Computed values

| Formula | System | Functional | Remark | Result |
|---|---|---|---|---|
| an Al dangling bond (backed by three N) with Si in place of the Al near the interface of Si3N4 on the polar faces of Al0.25Ga0.75N | 0.7 Å into the Al0.25Ga0.75N from interface 1, the metal face, (0001), of Al0.25Ga0.75N against Si3N4 | HSE06 | one site in one model; this method missed its lab check | (+1/0) charge transition level above the VBM of Al0.25Ga0.75N 2.50 eV |
| aluminum vacancy near the Al2O3/Al0.25Ga0.75N(0001) interface | d = 3.4 Å from interface 1 into Al0.25Ga0.75N, (0001) Ga-face of Al0.25Ga0.75N abutting Al2O3, NN: 4 N | HISS | one site in one model; the defect moves or rebonds away from this site; a broken-symmetry spin state; the same calculation in HSE06 missed its lab check | (+3/+1) charge transition level above the VBM of Al0.25Ga0.75N 0.80 eV |